First-principles data

Within DFT-r2SCAN, the Rh$_\text{Co}$ defect (site 5 of 6) in Co$_6$Cu$_5$Ru$_3$ in P3m1, No. 156 (dopant: Rh, 16.7%) (remark: doubtful) is found to have a total spin magnetic moment of the cell of 10.26 Bohr magnetons. The Lu$_\text{La}$ defect in La$_3$O$_6$Y in R$\bar{3}$, No. 148 (1 in every 12 substituted) was studied in DFT-HSE06, where its theoretical maximum gap around the Fermi energy equals 5.338 eV and its theoretical E$_{LUMO}$ − E$_{HOMO}$ equals 5.338 eV. In the lab, bulk AgGaO2 (β, Pna21) shows a band gap of 2.1 eV. Within SCAN+rVV10, the (100) surface plane of beta-AgGaO$_2$ (5.5 Å thick layer) is found to have a theoretical minimum vertical band gap of 0.967 eV. Within DFT-PBEsol, Fe$_4$MgSn$_6$ in I$\bar{4}$2m, No. 121 is found to have a net magnetization of 0.18 μB per atom. The (11-20) surface of BaLa2Co in R3m (6.1 Å film) was studied in DFT-PBEsol, where its surface energy γ equals 0.72 J/m². Within r²SCAN+SOC, GaGePt in F$\bar{4}$3m, No. 216 is found to have an average volume per atom of 17.6 Å^3/atom. Within DFT-PBEsol, the C$_\text{Sn}$ defect (next to 1 Ge and 3 Si) in Ge$_3$Si$_8$Sn$_5$ in P1, No. 1 (1 in every 10 substituted) (remark: doubtful: it includes the strain energy of another functional's geometry) is found to have a substitutional energy of 2.13 eV. The (100) surface of Pb5S3SeTe in Imm2 (4.3 Å film) was studied in HISS+SOC, where its theoretical electronic band gap equals 1.20 eV. Within DFT-PBEsol, the neutral Cu$_\text{i}$ defect in AlGaSb$_2$ in R3m, No. 160 (vs. pure elements, 32 atoms/cell) is found to have an E$_f$ of 1.37 eV. Within PET-MAD-S 1.6 (machine-learned potential), vanadium on the tantalum site in MoNTa in P4/nmm, No. 129 (1 in every 8 substituted) is found to have a substitutional energy of 0.31 eV. Within EAM (force field), FeNi$_7$Pd$_4$ in P2/m, No. 10 is found to have a compression modulus of 149 GPa. 2H-S$_2$Ta was studied in rVV10, where its DOS near E$_F$ (about ±0.4 eV) equals 0.653 states/eV per atom.